DFT results

We ran PBEsol on ordered GaP₀.₅As₀.₅ (space group P3m1) (P3m1 ordering, 17% unlike pairs) and found that its ΔEf is -0.35 eV atom⁻¹.
When Ga₂InSb₃ (space group C222₁) is calculated with MACE-MPA-0 (machine-learned potential), the ΔEf is -0.14 eV atom⁻¹.